According to r2SCAN meta-GGA, HfGeO4 (space group I41/a) (+2.4% biaxial strain in the (110) plane) has a photon energy at which the absorption coefficient reaches 10 μm⁻¹ of 5.186 eV, a R(589 nm) of 12.60 %, an optical constant n at 589 nm of 2.100, an extinction coefficient at 589 nm of 0.000, an optical constant n at 193 nm of 2.587 and an extinction coefficient at 193 nm of 0.486. According to DFT-LDA, Sr2FeAsO6 (space group I4/m) (spins ferromagnetic) has a photon energy at which the absorption coefficient reaches 10 μm⁻¹ of 1.810 eV, a R(589 nm) of 26.30 %, an optical constant n at 589 nm of 2.770, an extinction coefficient at 589 nm of 0.907, an optical constant n at 193 nm of 2.278 and an extinction coefficient at 193 nm of 0.658.